Computed values

Crystal & Symmetry & System & Theory & Remark & Result \\
\hline
BeGeAsP & I2_12_12_1 & (011) surface plane, terminated by half a layer of As over Be, from the bulk band edges & DFT-HSE06 & - & conduction band minimum below the vacuum level 3.54 eV \\
MgCd2Se2S & Cmc21 & self-trapped electron & r2SCAN+rVV10 & no self-trapped carrier was found & energy gain of the trapped state over the delocalized state 0.00 eV \\